Bi2S3O10 (space group C2/c, #15), on the lattice of Bi2Se3O10 / HSE06 hybrid DFT / theoretical smallest direct gap: 4.928 eV
tantalum disulphide (TaS2) (space group R-3m, #166), at 6 GPa / MGGAC / reflectance at 589 nm: 40.04 % / refractive index at 589 nm: 2.088 / extinction coefficient at 589 nm: 2.096 / refractive index at 193 nm: 2.774 / extinction coefficient at 193 nm: 1.653
moissanite-6H (carborundum), +5.4% shear strain between [11-20] and [1-100] / HSE06 hybrid DFT / theoretical band gap: 2.42 eV; vs expt.: unstrained SiC (6H, P63mc): band gap = 3.0 eV (298 K)
neodymium copper oxide (Nd2CuO4) (space group I4/mmm, #139), at 1.5 GPa / DFT (PBEsol) / change in volume: -0.973 %
Nb3TiGe2Sn2 (space group P3m1) / r2SCAN meta-GGA / density of states within about 0.2 eV of the Fermi level: 0.470 states/eV per atom / shear modulus (Hill average): 51.55 GPa / Young's modulus (Hill average): 136.1 GPa / elastic constant C11: 153.7 GPa / elastic constant C12: 104.6 GPa / elastic constant C13: 109.7 GPa
Ga3AlO6 (gallium aluminum oxide) (space group Cmc21, #36) / DFT (PBEsol) / mean electron effective mass: 0.27 m_e
Y3Si2C2 (space group I4/mmm, #139) / SevenNet-l3i5 (machine-learned potential) (remark: without LO-TO splitting) / highest zone-center phonon frequency: 906 cm-1
Ta-Ir-Al compound TaIr3Al2 (space group P4/mmm, #123) / PET-MAD-S 1.6 (machine-learned potential) / volume: 14.3 Å³/atom
LuScSe2 (lutetium scandium selenide) (space group P-3m1, #164) / PET-OMat-S (machine-learned potential) / formation energy: -1.60 eV/atom
cadmium dibromide (CdBr2), atomically thin sheet, -1% uniaxial strain in its plane, at right angles to a shortest lattice vector / DFT-LDA / energy relative to the unstrained cell: 0.391 meV/atom / uniaxial stress, positive in tension: -0.284 N/m
Sr2PdH4 (strontium palladium hydride) (space group I4/mmm, #139), on the lattice of Ca2PdH4 / r2SCAN meta-GGA / shear modulus (Hill average): 35.00 GPa / Young's modulus (Hill average): 92.04 GPa / elastic constant C11: 133.9 GPa / elastic constant C12: 59.82 GPa / elastic constant C13: 59.37 GPa
Ni-Cu-Sn compound Ni2CuSn2 (space group P3m1, #156) / PET-OMat-S (machine-learned potential) / formation energy: -0.18 eV/atom
WMo2TaSe8 (tungsten molybdenum tantalum selenide) (space group P3m1, #156) / vdW-DF2 / volume: 23.9 Å³/atom
PbCd3S4 (lead cadmium sulfide) (space group Pm, #6), +0.75% biaxial strain in the (001) plane / TM (remark: doubtful: it relaxed to a cell whose proportions differ from the given one's by over 8%) / volume: 26.1 Å³/atom
SrGe2Te3 (space group Immm, #71) / DFT (PBEsol) / formation energy: -0.54 eV/atom
Li2LaYS4 (space group I-4m2) / WC / formation energy: -1.95 eV/atom
Li2AgIn (space group F-43m) / r2SCAN meta-GGA / density of states within about 0.2 eV of the Fermi level: 0.309 states/eV per atom / mean Fermi velocity: 10.83 10⁵ m/s
C20Cl14N4 (space group P-1), at 3 GPa / r2SCAN+D3(BJ)-ATM / mean electron effective mass: 1.71 m_e
PbLaZnNbO6 (space group R3) / WC (remark: doubtful: it includes the strain energy of another functional's geometry) / formation energy: -2.45 eV/atom
AgYTe2 (silver yttrium telluride) (space group I-42d, #122) / r2SCAN meta-GGA / volume: 37.1 Å³/atom
Ca3RuO6 (calcium ruthenium oxide) (space group C2/m, #12), on the lattice of Ba3RuO6 / r2SCAN meta-GGA (remark: doubtful: a control may not isolate what it is meant to, or may not be quite as described) / density of states within about 0.2 eV of the Fermi level: 0.375 states/eV per atom
Li2YbGdF8 (lithium ytterbium gadolinium fluoride) (space group I-4, #82) / PBEsol+SOC (remark: 4f moments left out) / largest spin moment on one atom: 6.758 μB / largest orbital moment on one atom, in size: 0.013 μB
Ru-Ir-Co compound Ru3Ir2Co2 (space group R-3m, #166) / MACE-MPA-0 (machine-learned potential) / lowest optical phonon at the zone centre (negative if imaginary): 52.78 cm⁻¹
Cr-Mo-Ag compound Cr2MoAg12 (space group I4/m, #87) / PET-OMat-S (machine-learned potential) / bulk modulus: 85 GPa